## hydroxylated anatase TiO2(001) slab with 4.7 terminally bound OH per nm² of surface, Ti atom (in C6H15O3Ti; bonded to 3 O, and to 2 O of the surface) of the adsorbed product of the step O-H* + Ti(OEt)4 → O-Ti(OEt)3* + EtOH, coverage 0.78 per nm²
r2SCAN ΔSCF on r2SCAN+rVV10 geometries results
remark: not checked against measurements; the real surface's full reconstruction is left out; the product may have lower forms; less sure for a transition metal in a compound
core-level Ti 2p3/2 binding-energy shift (relative to Ti bonded to 4 O in gaseous Ti(OEt)4): 0.46 eV
initial-state part of the Ti 2p3/2 shift (relative to Ti bonded to 4 O in gaseous Ti(OEt)4): 1.69 eV
final-state (screening) part of the Ti 2p3/2 shift (relative to Ti bonded to 4 O in gaseous Ti(OEt)4): -1.23 eV

## pristine C54 TiSi2(001), surface Ti atom (bonded to 7 Si, and to C of the adsorbate; level with the adsorbate-free surface's top heavy atom) beside intact adsorbed BMe3, coverage 0.64 per nm²
PBEsol ΔSCF on r2SCAN+rVV10 geometries results
remark: its lab check passed, but had no case like this; the thin slab distorts; the surface is metastable, as it has a lower form; a bond of the surface opens
titanium 2p3/2 core-electron binding energy shift (ΔCEBE) from the same level in the substrate: 0.56 eV

## clean (110) surface of GaAs, Ti atom (bonded to 4 N, and to As of the surface) of intact adsorbed Ti(NMe2)4, coverage 0.74 per nm²
r2SCAN ΔSCF on r2SCAN+rVV10 geometries results
remark: not checked against measurements; less sure, as electrons probably drifted into a level that the hole pulls down; less sure for a transition metal in a compound
core-level Ti 2p3/2 binding-energy shift (relative to Ti bonded to 4 N in gaseous Ti(NMe2)4): 0.55 eV
final-state (screening) part of the Ti 2p3/2 shift (relative to Ti bonded to 4 N in gaseous Ti(NMe2)4): -2.04 eV

## NH-terminated TiN(111) (1 ML of NH on the sites of the next N layer), Ti atom (in C7H13N2Ti; bonded to 2 N and 5 C, and to N of the surface) of the adsorbed product of the step N-Ti(C5H5)(NMe2)2* + NH3 → N-Ti(C5H5)(NH2)(NMe2)* + HNMe2 (earlier: TiCp(NMe2)3 binds at N-H and loses NMe2 as HNMe2), coverage 1.08 per nm²
PBEsol ΔSCF on r2SCAN+rVV10 geometries results
remark: not checked against measurements; an idealized termination; the product may have lower forms; less sure for a transition metal in a compound
core-level Ti 2p3/2 binding-energy shift (relative to Ti bonded to 3 N and 5 C in gaseous TiCp(NMe2)3, after adding the adsorbate-free surface's work function): -2.33 eV

## fluorinated wurtzite ZnO(10-10) with 11.9 F per nm², Ti atom (in Cl3Ti; bonded to 3 Cl, and to O and F of the surface) of reacted TiCl4 (split into Cl3Ti (on F, O and Zn) and Cl (on Zn)), coverage 0.75 per nm²
PBEsol ΔSCF on r2SCAN+rVV10 geometries results
remark: not checked against measurements; the surface is metastable, as it has a lower form; other products may be lower; less sure, as electrons probably drifted into a level that the hole pulls down; less sure for a transition metal in a compound
titanium 2p3/2 core-electron binding energy shift (ΔCEBE) from Ti bonded to 4 Cl in gaseous TiCl4: -0.24 eV